1. amorphous InGaZnO4 with 6.9 OH per nm², surface O atom (bonded to Zn and Ga, and to Ti of the adsorbate; 0.5 Å below the adsorbate-free surface's top heavy atom) beside the adsorbed product of the step O-Ti(NMe2)3* + H2O → O-Ti(NMe2)2(OH)* + HNMe2 (earlier: Ti(NMe2)4 binds at O-H and loses NMe2 as HNMe2), coverage 0.86 per nm²: HSE06 ΔSCF on r²SCAN+rVV10 geometries (remark: its lab check passed, but had no case like this; one small patch, and a learned potential made the glass; the surface is metastable, as it has a lower form; the product may have lower forms) O 1s binding energy (referenced to the vacuum level of the adsorbate-free surface, calibrated to one measured line) 534.61 eV, O 1s BE shift from the substrate signal 0.07 eV